DFT results

| Compound | Symmetry | Theory | Remark | Energy relative to the C222 order [meV/atom] |
|---|---|---|---|---|
| Ga2AlP3 | I-4m2 | DFT (PBEsol) | doubtful: it includes the strain energy of another functional's geometry | -0.428 |